| Formula | Symmetry | Case | Functional | Remark | Result |
|---|---|---|---|---|---|
| HfTiSnS6 (hafnium titanium tin sulfide) | R3 | two-dimensional structure, 2 layers | N12-SX | doubtful: the cells may differ in a second way, such as a distortion that only some of them made, so their differences needn't come from the stated change | ionization energy 7.10 eV |
| Ca-Ag-Ga compound Ca6AgGa5 | Cmmm | - | MACE-MPA-0 (machine-learned potential) | without LO-TO splitting | top optical phonon 178 cm-1 |
| Ru-Rh compound RuRh4 | C2/m | - | HSE06 | - | density of states within about 0.4 eV of the Fermi level 0.916 states/eV per atom |
| Sn6SiO8 | I-4m2 | Se atom occupying a Sn lattice site, 1 in 12 | PBE0 | - | calculated widest gap near the Fermi level 2.455 eV; calculated gap between filled and empty levels 2.455 eV |
| Ir4Al3Sn3 | P2/m | - | HISS | - | volume 17.1 Å³/atom |
| La4BiAs2Te | P2/m | neutral Bi-on-Te antisite, 32-atom cell, from the pure elements | BEEF-vdW | doubtful: it includes the strain energy of another functional's geometry | defect formation energy 1.43 eV |
| MgCdSTe | R3m | Mn atom occupying a Cd lattice site (next to 1 S and 3 Te), 1 in 8 | PBEsol | - | net spin moment of the cell 5 μB; largest spin moment on one atom 4.044 μB |
| TiNb2Si2 (titanium niobium silicide) | P4/mbm | Al atom occupying a Si lattice site, 1 in 12 | r2SCAN+SOC | - | substitution energy 0.93 eV |
| ferroelectric LiNbO3 | R3c | In substituting for Li, 1 in 8 | r2SCAN | doubtful: the moment doesn't fit the electron count, so bands are partly filled on this k-mesh | net spin moment of the cell 0.741 μB; largest spin moment on one atom 0.104 μB |
| Ruddlesden-Popper Ba2SnO4 | I4/mmm | Pd atom occupying a Sn lattice site, 1 in 5 | M05-2X | - | calculated widest gap near the Fermi level 6.423 eV; calculated gap between filled and empty levels 6.423 eV |
| Ba2CaSeO6 | Fm-3m | Sb atom occupying a Ca lattice site, 1 in 4 | r2SCAN+rVV10 | doubtful: the moment doesn't fit the electron count, so bands are partly filled on this k-mesh | net spin moment of the cell 0.558 μB; largest spin moment on one atom 0.036 μB |
| Hf4O | Pm-3m | Ti substituting for Hf (14-fold site), 1 in 32 | HISS | - | density of states within about 0.4 eV of the Fermi level 0.446 states/eV per atom |
| VSn2Se6 (vanadium tin selenide) | P-31m | two-dimensional structure, 1 layer | MS0 | doubtful: it includes the strain energy of another functional's geometry | energy of formation -0.39 eV/atom |
| Ca-Zn-Ga-Al compound Ca2Zn4Ga3Al | C222 | - | r2SCAN | - | density of states within about 0.4 eV of the Fermi level 0.312 states/eV per atom |
| Zr6MnSi2 | P31m | neutral Mn interstitial, 27-atom cell, from the pure elements | SCAN+rVV10 | doubtful: it includes the strain energy of another functional's geometry | defect formation energy 1.64 eV |
| Sr-Au-Sn compound Sr3Au2Sn | P4/mmm | (1 0 1) surface plane, 14.4 Å film | PBEsol | - | calculated band gap 0.00 eV |
| Ta-W-Mo compound Ta4WMo | - | (110)-oriented slab, about 9 Å thick, with Ti for the outermost W | HSE06 | - | calculated band gap 0.00 eV |
| TeSe3O | P1 | I substituting for Se (site 4 of 6), 1 in 18 | TM | - | net spin moment of the cell 1 μB; largest spin moment on one atom 0.279 μB |
| A15 Nb3Sn | - | Pt atom occupying a Sn lattice site, 1 in 8 | PBEsol | - | density of states within about 0.4 eV of the Fermi level 1.089 states/eV per atom |
| SrCaCu2O4 (strontium calcium copper oxide) | I4/mmm | - | r2SCAN | - | density 5.286 g/cm³; mean distance to the nearest neighbour 2.095 Å; lattice constant a 5.492 Å; lattice constant c 6.642 Å; mean distance from Sr to its 8 nearest neighbours 2.555 Å; mean distance from Ca to its 8 nearest neighbours 2.555 Å |
| Rb2K2LiAgAs2 | P-1 | - | PBEsol | - | transverse speed of sound in a polycrystal 1.675 km/s; elastic Debye temperature 177.5 K |
| Be4Sn4P4BiSb3 | P1 | - | MACE-MPA-0 (machine-learned potential) | - | energy of formation -0.07 eV/atom |
| Rb2AgCrCl6 (rubidium silver chromium chloride) | P1 | - | HSE06 | - | net spin moment of the cell 9 μB; largest spin moment on one atom 2.903 μB |
| InGa2AlAs4 (indium gallium aluminum arsenide) | Amm2 | Be atom occupying an Al lattice site, 1 in 4 | PET-OMat-S (machine-learned potential) | - | substitution energy 0.81 eV |